{"compound": "KAlMo2O8", "space_group": "P-3m1", "system": "n-type conduction", "method": "r2SCAN with spin–orbit coupling", "remark": "The electrons are so heavy that they may hop rather than move in bands, which the calculation assumes", "thermoelectric power at 300 K and a carrier density of 1e+18 cm⁻³ [uV/K]": -810, "thermoelectric power at 300 K and a carrier density of 1e+19 cm⁻³ [uV/K]": -612, "thermoelectric power at 300 K and a carrier density of 1e+20 cm⁻³ [uV/K]": -413, "thermoelectric power at 300 K and a carrier density of 1e+21 cm⁻³ [uV/K]": -216}
{"compound": "NiCu3", "space_group": "I4/mmm", "method": "r2SCAN", "electron–phonon mass-enhancement parameter λ": 0.08, "share of the total EPC constant due to the three lowest-frequency phonon branches [%]": 32, "superconducting transition temperature [K]": 0.00, "anisotropic superconducting transition temperature [K]": 0.00, "electronic heat capacity coefficient renormalised by electron-phonon coupling [mJ/(K² mol of formula units)]": 4.2, "electronic density of states N(EF) for both spin directions [per eV per atom]": 0.41}